{"compound": "GaAs(001)-β2(2×4), clean", "system": "reaction GaCl3(g) → GaCl2* + Cl* (dissociative adsorption) at the two atoms of one dimer (bare As and bare As), upper dimer, 2.55 nm² supercell", "method": "r²SCAN+rVV10", "Ga-As distance at the transition state (a bond that the reaction forms) [Å]": 2.37, "Cl-As distance at the transition state (a bond that the reaction forms) [Å]": 2.41, "Ga-Cl distance at the transition state (a bond that the reaction breaks) [Å]": 4.67, "lower bound on the transition state's imaginary frequency [cm-1]": 60}